Calculated properties

[rev-vdW-DF2//r2SCAN+rVV10] clean W(110), reaction [C2H3O2]* + Mo(C6H6)2 → [C2H3O2]Mo(C6H6)* + C6H6 at a full inhibitor layer of acetic acid (bound by AcOH → C2H3O2* + ½ H2; 7.4 per nm²), less one molecule per cell,, simulation cell cross-section 1.48 nm² (remark: not checked against measurements; a lower path may exist; a structure isn't fully relaxed; from a constrained structure, not a true saddle; the top may be a constrained point on the way into the layer; the true top may be higher): transition-state energy relative to the separated reactants = 2.98 eV
[rev-vdW-DF2//r2SCAN+rVV10] amorphous SiO₂ with 4.1 OH/nm², reaction O-H* + HfCpCl3 → O-Hf(C5H5)Cl2* + HCl (HfCpCl3 = trichloro(cyclopentadienyl)hafnium) at a full inhibitor layer of (dimethylamino)trimethylsilane (bound by SiMe3(NMe2) + H* → SiC3H9* + C2H7N; 2.8 per nm²), simulation cell cross-section 1.45 nm² (remark: not checked against measurements; one patch of a glass that a learned potential made; the slab has a lower form): transition-state energy relative to the separated reactants = 1.78 eV, ΔE‡ (from the adsorbed state) = 2.27 eV, ETS(inhibited) − ETS(uninhibited), each at its best site = 2.10 eV, ΔE_rxn (separated reactants → adsorbed products) = 1.40 eV, E(separated products) − E(separated reactants) = 1.13 eV
[HSE06-D3(BJ)//r2SCAN+rVV10] Cu native-oxide surrogate, Cu₂O(100) with 5.6 bridging OH per square nanometer, reaction O-H* + HfCl4 → O-HfCl3* + HCl at a full inhibitor layer of (dimethylamino)trimethylsilane (bound by SiMe3(NMe2) + H* → SiC3H9* + C2H7N; 2.8 per nm²), simulation cell cross-section 1.43 nm² (remark: not checked against measurements; from a constrained structure, not a true saddle; the products lie above the transition state): transition-state energy relative to the separated reactants = 0.79 eV, ETS(inhibited) − ETS(uninhibited), each at its best site = 1.71 eV
[rev-vdW-DF2//r2SCAN+rVV10] clean (100) surface of TiN, reaction [C5H4N]* + Ru(dmbd)(CO)3 → [C5H4N]Ru(dmbd)(CO)2* + CO (Ru(dmbd)(CO)3 = tricarbonyl(2,3-dimethylbutadiene)ruthenium) at a full inhibitor layer of pyridine (bound by pyridine → C5H4N* + ½ H2; 4.5 per nm²), less one molecule per cell,, simulation cell cross-section 1.78 nm² (remark: not checked against measurements; from a constrained structure, not a true saddle): transition-state energy relative to the separated reactants = 3.90 eV
[optB88-vdW//r2SCAN+rVV10] clean Cu(111), reaction Hf(NMe2)4 → C8H23HfN4* + H* (by C-H scission; Hf(NMe2)4 = tetrakis(dimethylamido)hafnium) at a full inhibitor layer of pyrrole (bound by pyrrole → C4H4N* + ½ H2; 4.0 per nm²), less one molecule per cell,, simulation cell cross-section 1.48 nm² (remark: not checked against measurements): transition-state energy relative to the separated reactants = -0.50 eV, ΔE‡ (from the adsorbed state) = 0.86 eV, ΔE_rxn (separated reactants → adsorbed products) = -0.86 eV
[r2SCAN+rVV10] clean Ru(0001), reaction Ru(EtCp)2 → C14H17Ru* + H* (by C-H scission; Ru(EtCp)2 = bis(ethylcyclopentadienyl)ruthenium) at a full inhibitor layer of methanesulfonic acid (bound by MeSO3H → CH3SO3* + ½ H2; 5.7 per nm²), less one molecule per cell,, simulation cell cross-section 1.57 nm² (remark: not checked against measurements): transition-state energy relative to the separated reactants = 0.68 eV, ΔE‡ (from the adsorbed state) = 1.54 eV, ETS(inhibited) − ETS(uninhibited), each at its best site = 2.97 eV, ΔE_rxn (separated reactants → adsorbed products) = 0.62 eV
[ωB97M-V//r2SCAN+rVV10 with a CCSD(T) cluster correction] β-Si₃N₄(0001) surface terminated with 6.0 Si-H and 6.0 NH groups per nm², reaction Si-H* + BuSH → Si-SBu* + H2 (BuSH = butanethiol), simulation cell cross-section 1.50 nm² (remark: r2SCAN+rVV10 missed its lab check on barriers): transition-state energy relative to the separated reactants = 1.71 eV
[optB88-vdW//r2SCAN+rVV10] amorphous HfO₂ with 6.7 OH/nm², reaction O-H* + HfCl4 → O-HfCl3* + HCl at a full inhibitor layer of 3-hexyne (bound by hexyne + H* → C6H11*; 2.5 per nm²), less one molecule per cell,, simulation cell cross-section 1.19 nm² (remark: not checked against measurements; one patch of a glass that a learned potential made): transition-state energy relative to the separated reactants = -1.36 eV, ΔE‡ (from the adsorbed state) = 0.36 eV, ETS(inhibited) − ETS(uninhibited), each at its best site = 0.13 eV, ΔE_rxn (separated reactants → adsorbed products) = -1.88 eV, E(separated products) − E(separated reactants) = -1.29 eV
[r2SCAN+rVV10] amorphous Al₂O₃ with 7.2 OH/nm², reaction MoOF4 → MoOF3* + F* at a full inhibitor layer of acetic acid (bound by AcOH + OH* → C2H3O2* + H2O; 5.4 per nm²), less one molecule per cell,, simulation cell cross-section 1.11 nm² (remark: not checked against measurements; one patch of a glass that a learned potential made; the reference layer relaxed to a lower form; the slab has a lower form): transition-state energy relative to the separated reactants = 0.23 eV, ΔE‡ (from the adsorbed state) = 1.27 eV, ETS(inhibited) − ETS(uninhibited), each at its best site = 0.92 eV, ΔE_rxn (separated reactants → adsorbed products) = -0.30 eV
[PBE0-D3(BJ) on r2SCAN+rVV10 geometries] porous organosilicate glass (SiCOH) with two methyl groups to three Si (modelled as Si27C18O45H54), reaction Si-O + H2 → Si-H + H-O of one molecule with one Si-O bond, mean over 3 typical bonds (remark: barely checked against measurements; the glass is a bond-switching model; probably about 0.2 eV too low, to judge by coupled cluster on molecules): transition state energy ETS (referenced to the free gas and pristine glass) = 2.68 eV, ETS − E(lowest state of the molecule beside the bond) = 2.78 eV
[HSE06-D3(BJ)//r2SCAN+rVV10] otherwise H-covered 4H-SiC(000-1) with bilayer steps, reaction C3H8(g) → CH(CH3)2* + H* (dissociative adsorption) at two neighbouring atoms of a step's edge (bare Si and bare Si), 2.62 nm² cell (remark: r2SCAN+rVV10 missed its lab check on barriers; a spin crossing wasn't calculated; a structure isn't fully relaxed; its electronic state is in doubt): transition-state energy relative to the separated reactants = 0.54 eV
[r2SCAN+rVV10] clean Mo(110), reaction MoO2Cl2 → MoO2Cl* + Cl* at a full inhibitor layer of chlorotrimethylsilane (bound by SiMe3Cl → SiC3H9* + Cl*; 2.0 per nm²), simulation cell cross-section 1.54 nm² (remark: not checked against measurements; an unconfirmed saddle; the inhibitors move aside, over an unknown barrier): transition-state energy relative to the separated reactants = -4.00 eV, ΔE‡ (from the adsorbed state) = 0.15 eV
[rev-vdW-DF2 on r2SCAN+rVV10 geometries] H-free amorphous silicon oxycarbide with 9 at.% C (Si₄₂C₁₀O₆₄ model), reaction Si-C + HF → Si-F + H-C of one molecule with one Si-C bond, min. found across such bonds (remark: barely checked against measurements; the glass is a bond-switching model; probably about 0.2 eV too low, to judge by coupled cluster on molecules): transition state energy ETS (referenced to the free gas and pristine glass) = 0.82 eV
[HSE06-D3(BJ)//r2SCAN+rVV10] hydroxylated monoclinic ZrO2(-111), with 4.5 bridging OH per nm², reaction O-[C4H12NSi]* + MoO2Cl2 → O-MoOCl2(O[C4H12NSi])* at a full inhibitor layer of bis(dimethylamino)dimethylsilane (bound by SiMe2(NMe2)2 + H* → SiC4H12N* + C2H7N; 2.3 per nm²), 1.33 nm² cell (remark: not checked against measurements; the reference layer relaxed to a lower form; the top may be a constrained point on the way into the layer): transition-state energy relative to the separated reactants = 1.13 eV
[r2SCAN+rVV10] Si₃₆F₈O₆₈ model of FSG (SiOF) containing 7 atom % F, reaction Si-O + NH3 → Si-NH2 + H-O of one molecule with one Si-O bond, avg. over 3 typical bond sites (remark: barely checked against measurements; the glass is a bond-switching model; probably about 0.2 eV too low, to judge by coupled cluster on molecules): transition state energy ETS (referenced to the free gas and pristine glass) = 1.47 eV
[r2SCAN+rVV10] amorphous Ta2O5 with 4.7 OH per nm², reaction O-H* + MoO2Cl2 → O-MoO2Cl* + HCl at a full inhibitor layer of aniline (bound by aniline + OH* → C6H6N* + H2O; 3.9 per nm²), less one molecule per cell,, 1.27 nm² cell (remark: not checked against measurements; one patch of a glass that a learned potential made; the slab has a lower form): transition-state energy relative to the separated reactants = 0.00 eV, ΔE‡ (from the adsorbed state) = 0.66 eV, ETS(inhibited) − ETS(uninhibited), each at its best site = 1.25 eV, ΔE_rxn (separated reactants → adsorbed products) = -0.57 eV, E(separated products) − E(separated reactants) = -0.24 eV